First-principles data

InAlSb2 (P-4m2) (-1% uniaxial strain along [100]) was studied in mBJ (remark: doubtful), where its electron effective mass equals 0.16 m₀.
Within GGA-PBE, NaHZnP2O7 (P-1) is found to have an electron effective mass of 0.48 m₀.
Within r²SCAN, CaCl2-type CaBr2 (Pnnm) is found to have an electron effective mass of 0.79 m₀.
Within GGA-PBE, Ga₃P₂As (#44) is found to have an electron effective mass of 0.06 m₀.
LaY₂LuO₆ (#6) (shear strain of +6.75% between the [001] and [010] directions) was studied in GGA-PBEsol, where its electron effective mass equals 1.13 m₀.
Mg₅ZnO₆ (#12) (biaxially strained by -2% in the (001) plane) was studied in GGA-PBE, where its electron effective mass equals 0.33 m₀.
GeSi7C8 (P3m1) was studied in GGA-PBE, where its electron effective mass equals 0.36 m₀.
TiPtS₄ (#10) (at the lattice parameters of HfPtS₄) was studied in PBE+D3(BJ) (remark: doubtful), where its electron effective mass equals 1.38 m₀.
Within AM05, TiSiO₄ (#186) (at the lattice parameters of SnSiO₄) is found to have an electron effective mass of 2.98 m₀.
Within r²SCAN, In₂MnF₄ (#139) is found to have an electron effective mass of 0.42 m₀.
Within GGA-PBE, ScPb₂SbO₆ (#123) is found to have an electron effective mass of 0.30 m₀.
Within GGA-PBEsol, ordered Hf₀.₅Ti₀.₅O₂ (#47) (-1.2% [100] uniaxial strain) (remark: doubtful) is found to have an electron effective mass of 0.94 m₀.
Within GGA-PBEsol, TaVO₅ (#11) (biaxially strained by +3% in the (010) plane) (remark: doubtful) is found to have an electron effective mass of 3.41 m₀.
Within LDA, SnPbSSe (#6) (ε = -2.25% along [010], all other strain components zero) (remark: doubtful: the k-points may have missed a band edge, or a crossing of bands) is found to have an electron effective mass of 0.11 m₀.
Within r²SCAN, HfSi₃C₄ (#156) is found to have an electron effective mass of 0.81 m₀.
Ga₂Al₂SbAs₃ (#160) was studied in GGA-PBEsol, where its electron effective mass equals 0.04 m₀.
orthorhombic LiInSe₂ (-3% equibiaxial strain in (010), other strain components zero) was studied in PBEsol+D3, where its electron effective mass equals 0.21 m₀.
Within PW91, YScAl₂N₄ (#5) is found to have an electron effective mass of 0.39 m₀.
h-BN (P63/mmc) (+1% uniaxial strain along [1-100]) was studied in vdW-DF-cx, where its electron effective mass equals 0.46 m₀.
marcasite RuP₂ (+3% [100] uniaxial strain) was studied in TPSS, where its electron effective mass equals 0.60 m₀.
Within GGA-PBEsol, ScAlIn₂O₆ (#146) (biaxially strained by +1.2% in the (101̄0) plane) is found to have an electron effective mass of 0.32 m₀.
YLuO3 (P-3m1) was studied in mBJ, where its electron effective mass equals 1.10 m₀.
AlIn5P6 (Cm) was studied in GGA-PBE, where its electron effective mass equals 0.07 m₀.
ordered W₀.₅Mo₀.₅O₂ (#187) (biaxially strained by -1% in the (0001) plane) was studied in GGA-PBEsol, where its electron effective mass equals 0.65 m₀.
Within LDA, In₂Ga₂Al₃P₇ (#119) (ε = -3% along [001], all other strain components zero) is found to have an electron effective mass of 0.33 m₀.
CdZn₄SSe₄ (#44) was studied in r²SCAN, where its electron effective mass equals 0.13 m₀.
Within LDA, rock-salt RbI is found to have an electron effective mass of 0.30 m₀. When RbI (Fm-3m) is measured, the electron mass is 0.72 m_e (polaron mass, cyclotron resonance).
Within r²SCAN, HfSnZr₂O₆Se₂ (#42) is found to have an electron effective mass of 0.45 m₀.
NaLiTa₂O₆ (#146) was studied in GGA-PBEsol, where its electron effective mass equals 2.48 m₀.
Within GGA-PBEsol, ordered Ge₀.₅Si₀.₅O₂ (#65) (biaxially strained by +1% in the (001) plane) is found to have an electron effective mass of 0.34 m₀.
Ta₂NbVO₁₀ (#6) (biaxially strained by +2% in the (100) plane) was studied in GGA-PBE (remark: doubtful), where its electron effective mass equals 2.91 m₀.
SrCaTi₂O₆ (#225) was studied in GGA-PBEsol, where its electron effective mass equals 0.53 m₀.